First-principles data

Within vdW-DF-cx, the (110) surface plane of V$_{2}$In$_{2}$O$_{7}$ in C2/m, no. 12 (15.4 Å slab) is found to have an electron affinity of 5.45 eV.
Within LDA, a free-standing 2D crystal of CoSBr in C2/m, no. 12 (2-layer) is found to have an electron affinity of 5.19 eV.
The (11$\bar{2}$0) surface plane of Sn$_{2}$Pb$_{3}$Se$_{2}$Te$_{3}$ in R3m, no. 160 (6.6 Å slab) was studied in PBEsol, where its electron affinity equals 4.10 eV.
Within LDA, the (100) surface plane of Zn$_{5}$STe$_{4}$ in Imm2, no. 44 (8.4 Å slab) is found to have an electron affinity of 3.63 eV.